First-principles data

[r²SCAN] InAl3PAs3 in P3m1, (11-20) surface, 6.1 Å film: ionization energy = 5.65 eV
[HSE06] Hf₂N in P3̄m1, (112̄0) surface plane, 14.4 Å thick (remark: doubtful: it includes the strain energy of another functional's geometry): surface formation energy = 2.33 J m-2
[HSE06] InAu2SbBi2, (11-20) film, about 9 Å thick (on the ordered crystal's own axes), with Al for the outermost In: theoretical E_gap = 0.00 eV
[rVV10] Ga₂PbBr₆ in R3, neutral Pb on the Ga site (PbGa) (site 1 of 2), 36-site supercell: total spin moment m_s of the cell = 1 μ_B, largest atomic spin magnetic moment = 0.305 μ_B
[r2SCAN+rVV10] Pd₂Ni₂AgIn₅ in P3m1, (112̄0) surface plane, 8.8 Å thick: surface formation energy = 1.24 J m-2
[PBEsol] ZnN6 in C2, F substituting for N (site 4 of 8), 2.78% F: total spin moment m_s of the cell = 2 μ_B, largest atomic spin magnetic moment = 0.593 μ_B
[HSE06] Y2LuScO6 in P-6m2: cell parameter a = 3.609 Å, c = 12.46 Å, ρ_calc = 5.830 g/cm^3, average nearest-neighbor distance = 2.137 Å, shortest nearest-neighbor distance = 2.040 Å
[HSE12s] K₂Se₅ in C2/m, (010) surface plane, 12.4 Å thick: theoretical minimum direct band gap = 1.581 eV
[HSE06] CaLa₃Se₄ in Cmmm, neutral interstitial Se (Seᵢ), 32-site supercell, all Δμ = 0 relative to the elemental phases (remark: doubtful: it includes the strain energy of another functional's geometry): energy of formation = 0.51 eV
[HSE06] Sc₂AlN₃ in I4/mmm: cell parameter a = 3.105 Å, c = 12.97 Å, ρ_calc = 4.221 g/cm^3, average nearest-neighbor distance = 2.083 Å, average distance d_avg from Al to the 6 nearest atoms = 2.151 Å
[M06-SX] CdHg₂STe₂ in Cm, Mg dopant on a Cd site (MgCd), on 1 of 6 sublattice sites: theoretical largest spacing between adjacent energy levels near the Fermi level = 0.975 eV, theoretical energy gap between occupied and unoccupied states = 0.975 eV
[PBEsol] Nb₃W₂Mo₃ in P1̄ (remark: doubtful: it relaxed to a cell whose proportions differ from the given one's by over 8%): bulk elastic modulus = 254 GPa
[PBEsol] Mg₇PbGe₄ in C2/m, closely spaced impurity pair (remark: doubtful: the cells may differ in a second way, such as a distortion that only some of them made, so their differences needn't come from the stated change): pair binding energy (negative = bound) = 0.009 eV
[PBEsol] Li₂CN₂ in I4/mmm: formation energy per atom = -0.72 eV per atom
[HSE06] Rh5Ge3 in Pbam: theoretical E_gap = 0.00 eV; vs lab value: band gap 0 eV (a metal, no gap)
[BEEF-vdW] Mg₅PdAl in P4/mmm, Cu dopant on a Mg site (CuMg) (14-fold site), on 1 of 20 sublattice sites (remark: doubtful: it includes the strain energy of another functional's geometry): substitution energy = 0.21 eV
[r²SCAN] Cu₂Al₃ in P3̄m1, Ga dopant on an Al site (GaAl) (6-fold site), on 1 of 18 sublattice sites: DOS within ~0.4 eV of E_F = 0.232 states/eV per atom
[r2SCAN+SOC] Cd₂HgSeTe₂ in Cm, neutral Cd on the Hg site (CdHg), 36-site supercell, all Δμ = 0 relative to the elemental phases (remark: doubtful: it includes the strain energy of another functional's geometry): energy of formation = -0.76 eV
[HSE06] Cu₂HgSnTe₄ in I4̄2m, S dopant on a Te site (STe), on 1 of 16 sublattice sites: theoretical largest spacing between adjacent energy levels near the Fermi level = 0.425 eV, theoretical energy gap between occupied and unoccupied states = 0.425 eV
[LDA] SrSeO₃ in P2₁/m, (100) surface plane, 12.6 Å thick: electron affinity = 1.65 eV
[PBEsol] Ruddlesden–Popper Sr₃Ti₂O₇ in I4/mmm, Mn dopant on a Ti site (MnTi), on 1 of 8 sublattice sites: total spin moment m_s of the cell = 3 μ_B, largest atomic spin magnetic moment = 2.432 μ_B
[PBEsol] Mg₂Cd₃Se₃Te₂ in R3m: hole conductivity effective mass (directional harmonic mean) = 0.240 m_0
[HSE06] D022 TaAl₃, Au dopant on a Ta site (AuTa), on 1 of 9 sublattice sites: DOS within ~0.4 eV of E_F = 0.166 states/eV per atom
[r²SCAN] Nb4VW3 in Cmmm: average distance d_avg from Nb to the 8 nearest atoms = 2.777 Å
[HSE06] PdPtCo₂Ge₂ in P4mm, neutral Co on the Pt site (CoPt), 24-site supercell (remark: doubtful: the cells may be in different spin or electronic states, so their differences needn't come from the stated change): DOS within ~0.4 eV of E_F = 0.274 states/eV per atom, spin polarization near the Fermi level = 1.65 %, total spin moment m_s of the cell = 11.01 μ_B, largest atomic spin magnetic moment = 2.014 μ_B
[HSE06] Sr₄OCl₆ in P6₃mc, Ba dopant on a Sr site (BaSr) (10-fold site), on 1 of 16 sublattice sites: substitution energy = -0.13 eV
[SevenNet-0 (machine-learned potential)] CsPdTe in C2/m, (010) surface, 4.6 Å film: surface formation energy = 0.42 J m-2
[r²SCAN] TiNbCo₆ in P6̄m2, W dopant on a Nb site (WNb), on 1 of 6 sublattice sites: substitution energy = 0.20 eV
[PBEsol+D3(BJ)] Sr2Cu3InSn4 in P-4m2, Zn substituting for Cu (5-fold site), 1 in 12 (remark: doubtful: it includes the strain energy of another functional's geometry): substitution energy = -0.01 eV
[PET-MAD-S 1.6+D3(BJ) (machine-learned potential)] MgBrAt in C2/m: G_VRH = 9.89 GPa, isotropic Young's modulus in the Voigt–Reuss–Hill (VRH) scheme = 24.70 GPa, Poisson's ratio (Voigt–Reuss–Hill average) = 0.249
[PBEsol] ScZrCoSi2 in C2/m: DOS within ~0.4 eV of E_F = 0.599 states/eV per atom
[PBEsol] K2MgGeSe4, (100) film, about 12 Å thick (on the ordered crystal's own axes), with S for the outermost Se: electron affinity = 3.46 eV